Simulation summary

When Ca$_5$Au$_2$Sn in I4/mcm, tetragonal is calculated with DFT-r2SCAN, the mean imaginary part of the interband dielectric function from 800 to 2500 nm is 30.
We ran r²SCAN+rVV10 on KTl$_2$RuBr$_8$ in P2/m, monoclinic and found that its mean imaginary part of the interband dielectric function from 800 to 2500 nm is 4.9.
When Hf4InGe7 in I-4m2 is calculated with DFT-r2SCAN, the mean imaginary part of the interband dielectric function from 800 to 2500 nm is 40.
When Sc$_4$RuCu$_2$In in R$\bar{3}$m, rhombohedral is calculated with DFT-r2SCAN, the mean imaginary part of the interband dielectric function from 800 to 2500 nm is 32.
We ran DFT-r2SCAN on Hf$_2$Zn$_2$In in P4/mbm, tetragonal and found that its mean imaginary part of the interband dielectric function from 800 to 2500 nm is 27.
When ScRuP in Pnma, orthorhombic is calculated with DFT-r2SCAN, the mean imaginary part of the interband dielectric function from 800 to 2500 nm is 25.
We ran DFT-r2SCAN on TaIrAl$_2$ in P4/mmm, tetragonal and found that its mean imaginary part of the interband dielectric function from 800 to 2500 nm is 26.
We ran DFT-r2SCAN on Sc$_6$Ni$_5$Al in Cmmm, orthorhombic and found that its mean imaginary part of the interband dielectric function from 800 to 2500 nm is 21.